crystal & symmetry & case & method & E$_{vac}$ − E$_{CBM}$ [eV] \\
\hline
ZnGaAsS (11$\bar{2}$0) surface & R3m, No. 160 & 9.8 Å film & DFT (r2SCAN) & 3.7 \\